DFT results

tetragonal Rb2Mg2SbBi (P4mm) by HSE06 -> energy of formation -0.6 eV/atom
tetragonal lithium sodium gallium sulfide (LiNaGa2S4) (I-4) by HSE06 (remark: doubtful: two programs disagree under PBEsol) -> volume 22 Å³/atom
Y2In3Ga3P8 (P3m1) by mTASK -> mean electron mass 0.21 m_e
Ti4IrAu (P4/mmm) by r²SCAN -> lowest optical phonon at the zone centre (negative if imaginary) 70.12 cm⁻¹
trigonal Pt2ZrSe3Te3 (P3m1) by PET-OMat-S (machine-learned potential) (remark: doubtful: it includes the strain energy of another functional's geometry) -> energy of formation -0.5 eV/atom
rhombohedral ZnBeSeTe (R3m) by PBEsol (remark: without LO-TO splitting) -> top optical phonon 515 cm-1
tetragonal Li6S2Se (I4/mmm), +0.75% biaxial strain in the (001) plane by r²SCAN -> calculated band gap 3.7 eV
tetragonal MgPt2Al intermetallic (P4/mmm) by PBEsol -> lowest optical phonon at the zone centre (negative if imaginary) 76.03 cm⁻¹, resistivity from phonons at 300 K (in the basal plane) 4.501 μΩ cm, resistivity from phonons at 300 K (along c) 3.799 μΩ cm, electron-phonon coupling constant λ 0.186, electrons' mean free path at 300 K 39.20 nm
trigonal Ta5Mo intermetallic (P-3m1) by LDA -> density of states within about 0.2 eV of the Fermi level 1.084 states/eV per atom
monoclinic Sn4Se3S3 (P2/m) by PET-MAD-S 1.6 (machine-learned potential) (remark: doubtful: it includes the strain energy of another functional's geometry) -> energy of mixing from Sn2Se3 and Sn2S3 in the R-3m structure 5.727 meV/atom
trigonal Zn2Cd6SSe7 (P3m1) by HSE06 -> volume 27 Å³/atom
Ag2HgGeTe4 (I-4), -0.75% biaxial strain in the (001) plane by HSE06 -> volume 32 Å³/atom